Calculated properties

PET-OMat-S (machine-learned potential) run on TaW2MoC4 (Amm2) (remark: without LO-TO splitting) finished: highest zone-center phonon frequency = 655 cm-1